* HfZrVS6 (Cm): r2SCAN+D3(BJ) ΔEf -1.57 eV/atom
* LiNbO3-type zinc tin trioxide (R3c, No. 161), Cu_Sn, substituted fraction x = 1/8: r2SCAN net spin magnetic moment per cell 1 μB, largest atomic spin magnetic moment 0.857 μB